Ba2LaTaO6 (R-3), +1.2% biaxial strain in the (10-10) plane; HSE06; calculated energy gap: 5.04 eV